First-principles data

[r2SCAN+rVV10] PbSe in Cmcm: electron mass (along b) = 0.11 m_e, electron mass (along a) = 0.43 m_e, electron mass (along c) = 0.43 m_e [experimental value: PbSe (Fm-3m): electron mass 0.07 m_e (300 K)]
[r2SCAN+rVV10] F in Cmce: electron mass (along c) = 1.4 m_e, electron mass (along b) = 5.8 m_e, electron mass (along a) = 6.1 m_e
[r2SCAN+rVV10] Mn₃MgSe₄ in Pmn2₁: electron mass (along b) = 2.6 m_e, electron mass (along c) = 11 m_e, electron mass (along a) = 15 m_e
[r2SCAN] Y₂S₃O₁₂ in R3̄c: electron mass (in the ab plane) = 7.3 m_e, electron mass (along c) = 4.3 m_e
[r2SCAN+rVV10] PbCs₃Ge₂Br₉ in P3̄m1: electron mass (in the ab plane) = 0.26 m_e, electron mass (along c) = 0.24 m_e
[r2SCAN] RbCr(SeO4)2 in P-3: electron mass (in the ab plane) = 5.2 m_e, electron mass (along c) = 38 m_e
[r2SCAN+U+rVV10] Mn₂AtBr₃ in P3̄m1: electron mass (in the ab plane) = 1.2 m_e
[r2SCAN+rVV10] Cu₂RbBr₃ in Cmcm: electron mass (along b) = 0.32 m_e, electron mass (along a) = 0.32 m_e, electron mass (along c) = 0.36 m_e
[r2SCAN+rVV10] KCdPdCl6 in C2: electron mass (at 18° from [101]) = 13 m_e, electron mass (along b) = 14 m_e, electron mass (at 18° from [10−1]) = 39 m_e
[r2SCAN+rVV10] C₂₂H₂₆Cl₂N₆Pd in P1̄: electron mass (at 16° from b) = 6.7 m_e, electron mass (at 17° from the normal to the bc plane) = 20 m_e, electron mass (at 19° from the normal to the ab plane) = 49 m_e
[r2SCAN+rVV10] orthorhombic I: electron mass (along b) = 1.1 m_e, electron mass (along c) = 1.1 m_e, electron mass (along a) = 6.6 m_e
[r2SCAN] BeLiPO₄ in R3: electron mass (in the ab plane) = 0.60 m_e, electron mass (along c) = 0.58 m_e